Simulation summary

With DFT-LDA, we obtain for beta-SiZr a density of states within about 0.2 eV of the Fermi level of 0.271 states/eV per atom.
Calculations on CTi<sub>2</sub> [#166] with DFT (PBEsol) yield an elastic constant C13 of 68.28 GPa, an elastic constant C33 of 228.9 GPa, an elastic constant C44 of 54.17 GPa, a Poisson's ratio (Hill average) of 0.263, a longitudinal speed of sound in a polycrystal of 7.363 km/s and a transverse speed of sound in a polycrystal of 4.173 km/s.
With hybrid DFT (HSE06), we obtain for MnRh<sub>2</sub>Sb [#225] (cell parameters taken from MnCo<sub>2</sub>Sb) a calculated band gap of 0.00 eV.
Calculations on ordered MoSi<sub>0.5</sub>Ge<sub>1.5</sub> [#5] with WC (remark: doubtful: it includes the strain energy of another functional's geometry) yield a formation energy of -0.16 eV per atom.
With DFT (r2SCAN), we obtain for S<sub>2</sub>Se<sub>2</sub>Sn<sub>5</sub>Te [#160] (biaxially strained by +2.4% in the (10-10) plane) (remark: doubtful: the cells may differ in a second way, such as a distortion that only some of them made, so their differences needn't come from the stated change) a mean distance to the nearest neighbour of 2.812 Å, a shortest distance from Sn to its first shell of neighbours of 2.713 Å and a longest distance from Sn to its first shell of neighbours of 3.434 Å.
With vdW-DF3-opt1, we obtain for α-PtTi (+4.5% axial strain in the [001] direction) (remark: without LO-TO splitting) a highest zone-center phonon of 258 cm⁻¹.
Calculations on Cd<sub>3</sub>S<sub>2</sub>Se<sub>2</sub>Zn [#8] with Stillinger-Weber (force field) yield a volume of 24.9 Å³ per atom.
With PET-OMat-S (machine-learned potential), we obtain for CuAu-ordered GaAlN2 [P-4m2] a mean lattice thermal conductivity at 300 K of 124.4 W/(m K), a lattice thermal conductivity across the c axis at 300 K of 138.8 W/(m K), a lattice thermal conductivity along the c axis at 300 K of 95.49 W/(m K) and a mean lattice thermal conductivity at 300 K with a single isotope of each element of 132.5 W/(m K).